Calculated properties

r2SCAN run on Ti2HfCN2 (space group I4/mmm), (110) surface, 6.6 Å film finished: vacuum work function = 2.9 eV
PBEsol run on TiC (space group P6₃/mmc), neutral Ti vacancy (VTi), calculated in a cell of 32 atoms finished: DOS within ~0.4 eV of E_F = 0.249 states/eV per atom
LDA run on SnTiSe₄ (space group P-3m1), neutral Se vacancy (VSe) (next to 3 Ti), 24-atom supercell, referenced to the pure elements finished: formation energy = 2.4 eV
RPBE run on tetragonal WSi2 (space group I4/mmm), Nb substituting for W, under -2.4% of biaxial strain in the (001) plane, 1 in 9 (remark: doubtful: it includes the strain energy of another functional's geometry) finished: substitution energy E_sub = -0.3 eV
PBEsol run on CrMoN2 (space group P63/mmc), neutral Cr vacancy, 32-atom cell finished: mean outward displacement of first-shell atoms from the defect site = 0.042 Å, largest displacement magnitude among host-lattice atoms = 0.084 Å
PBE run on Cd₃F₂Br₂Cl₂ (space group Fmmm) (remark: doubtful) finished: direction-averaged hole mass m_h (harmonic mean) = 2.977 m_e
r2SCAN run on RuTiO₄ (space group Cmmm) finished: magnetic moment = 0.3 Bohr magnetons per atom
PBEsol run on AuLaGe (space group P6₃mc), neutral La vacancy (VLa), calculated in a cell of 24 atoms finished: DOS within ~0.4 eV of E_F = 0.454 states/eV per atom
PBEsol run on wurtzite ZnSe (space group P63mc), (10-10) surface, 13.8 Å film finished: IP = 5.7 eV [observed: ZnSe (phase not stated): ionisation energy = 6.82 eV (photothreshold)]
LDA run on Sn₂SSe (space group Amm2), isolated sheet, 2 ML (remark: doubtful) finished: electron affinity = 3.8 eV
PBEsol run on GaP, thin (110)-oriented layer, thickness ~12 Å, As replacing the outermost P atoms finished: electron affinity = 4.1 eV
PBE+D3(BJ) run on Al₃Ga₃Sb₅P (space group Cm) (remark: doubtful: it includes the strain energy of another functional's geometry) finished: formation enthalpy = -0.1 eV per atom
WC run on InYN₂(001) (space group I4₁/amd), thickness t = 4.6 Å finished: calculated energy gap = 0.0 eV
r2SCAN run on BiInNi₂(100) (space group Pmn2₁), thickness t = 8.1 Å finished: vacuum work function = 4.3 eV
GFN1-xTB (tight binding) run on luzonite-type Ga₃InP₄ (space group P-43m) finished: mixing energy relative to InP and GaP in the F-43m structure = -98.55 meV/atom
PBEsol run on RuCo(11-20) (space group R-3m), thickness t = 6.4 Å finished: average nearest-neighbour interatomic distance = 2.450 Å, film thickness (nucleus to nucleus) = 4.981 Å, shortest interatomic distance d_min = 2.398 Å